First-principles data

an O vacancy with added N near the interface of amorphous Al2O3 on amorphous In3GaZn2O8, 0.4 Å into the amorphous Al2O3 from interface 2 | r2SCAN (remark: one site in one model; includes a wider rearrangement of the stack; the same calculation in HSE06 missed its lab check) | E(+4/+2) − E_V, with E_V of amorphous In₃GaZn₂O₈ 0.66 eV | E(+2/-1) − E_V, with E_V of amorphous In₃GaZn₂O₈ 0.85 eV
extra O atom at an interstitial site near the amorphous HfO₂/amorphous In₃GaZn₂O₈ interface, 0.4 Å into the amorphous In3GaZn2O8 from interface 1, bonded to 1 Hf + 1 O + 2 Zn at charge 0, bonded to 2 In + 2 Zn at charge -2 | HISS (remark: one site in one model; a metastable level in HSE06; the glass itself may hold the carrier; not converged with the cell's size; the same calculation in HSE06 missed its lab check) | E(0/-1) − E_V, with E_V of amorphous In₃GaZn₂O₈ 2.53 eV